DFT results

## Hf2FeIn (P4/mmm)
rSCAN results
electronic density of states near the Fermi level (within about 0.2 eV): 0.773 states/eV per atom
Fermi velocity averaged over the Fermi surface: 3.367 10⁵ m/s
electron spin polarization in an energy window around E_F: 9.39 %
maximum site-projected spin moment: 1.229 μ_B

## rhombohedral Pb3Cd2Te5 (R-3m, #166)
HSE06 results
theoretical band gap: 0.41 eV

## Al3GaBP5 (Cm), -2% uniaxial strain along [001]
GFN1-xTB (tight binding) results
atomic volume: 19.5 Å3/atom

## trigonal ordered Mo0.25W0.75Se1.75Te0.25 (P3m1, #156)
optB88-vdW results
theoretical band gap: 0.73 eV